Calculated properties

With HSE06, we obtain for Mg on Si's site next to a vacancy of N in β-Si3N4 (P63/m) (charge -2, spin 1/2, on the N site with 3 Si at a mean 1.73 Å, about Cs symmetry, nucleus: N with 3 Si at 1.72 to 1.78 Å, 1.78 Å from the atom with the most spin, mean of 2 alike) an isotropic hyperfine parameter A$_{iso}$ of ¹⁴N of 19.0 MHz, a nitrogen-14 anisotropic hyperfine parameter (A∥ − a)/2 of 2.07 MHz, a quadrupolar coupling constant C$_Q$ for nitrogen-14 of -2.29 MHz, an EFG asymmetry parameter η of 0.07, a site spin magnetisation (Voronoi-cell integration) of 0.044 electrons and a s-orbital spin population in the atom's PAW sphere of 0.006 electrons. Calculations on a missing Ga atom in GaN (charge 0, spin 3/2, about C3v symmetry, nucleus: N with 4 Ga at 1.94 to 1.96 Å, 3.03 Å from the atom with the most spin, mean of 9 alike) with r2SCAN on HSE06 geometries (remark: in a test radical the isotropic part was over 25% off the all-electron value) yield an isotropic hyperfine parameter A$_{iso}$ of ¹⁴N of 1.14 MHz and a nitrogen-14 anisotropic hyperfine parameter (A∥ − a)/2 of 0.70 MHz.